- triclinic CsAlC2S2O4 (space group #2): PBEsol (remark: doubtful: the cell and its end members may not have kept one structure) ΔH_mix relative to CsAlC2O6 (R-3) and CsAlC2S6 (R-3) 58.93 meV/atom